GGA-PBEsol predicts that a Ge_{C} center in AcCN2F (space group P21/m) (1 of 6 replaced) has a ΔE_sub of 3.13 eV.

GGA-PBEsol gives Pd substituting for Ge in A15 V3Ge (space group Pm-3n) (1 in 8) a ΔE_sub of 0.86 eV.

GGA-PBEsol predicts that Au substituting for Co (site 4 of 4) in Nb2Co8NiAl (space group P3m1) (1 in 24) has a ΔE_sub of 0.98 eV.

PET-OMat-S+D3(BJ) (machine-learned potential) gives a Sb_{Se} center in TeOSe (space group P21/m) (1 of 8 replaced) a ΔE_sub of 1.09 eV.

r2SCAN+D4 predicts that Ba substituting for Rb in RbBeCl3 (space group C2/m) (1 in 6) has a ΔE_sub of 1.31 eV.

r²SCAN gives a vanadium atom occupying a Ti lattice site (12-fold site) in Ti6MnP2 (space group P31m) (1 of 18 replaced) a ΔE_sub of -0.03 eV.

HSE predicts that Cu substituting for Zn (site 6 of 6) in CdZn3S2Te2 (space group Cm) (1 in 12) (remark: doubtful: it includes the strain energy of another functional's geometry) has a ΔE_sub of 1.31 eV.

r2SCAN+D3(BJ)-ATM gives an Y_{In} center in In2Si2O7 (space group C2/m) (1 of 8 replaced) a ΔE_sub of -5.44 eV.

PET-OMat-S (machine-learned potential) predicts that Cl substituting for S in pyrite-type RuS2 (space group Pa-3) (1 in 16) has a ΔE_sub of 1.00 eV.

OFR2 gives a Sb_{Pt} center in fluorite-type PtSn2 (1 of 8 replaced) (remark: doubtful: it includes the strain energy of another functional's geometry) a ΔE_sub of 3.02 eV.

SevenNet-0 (machine-learned potential) gives Sn substituting for Al in L12 TiAl3 (space group Pm-3m) (1 in 24) a ΔE_sub of 0.50 eV.

GGA-PBEsol gives S substituting for P (site 4 of 4) in Zr7P4 (space group P-1) (1 in 16) a ΔE_sub of -0.13 eV.